DFT results

| compound | case | functional | remark | largest free energy barrier at 25 °C measured from the reactants or any preceding minimum [kJ/mol] |
|---|---|---|---|---|
| aqueous cleavage of the Ge-Ge bond of GeH2(GeH3)-GeH3 (a cluster model of germanium) by HF with HCl | 3 further explicit waters, etchant at 1 mol/L, its parts already together, an alternative to the lowest path found, dissociative path | ωB97M-V/SMD//B3LYP-D4 | this method missed its lab check; rough, as a constrained structure stands in for a saddle; ωB97M-V's barriers for Ge and SiGe are far above those from measured etch rates | 174.5 |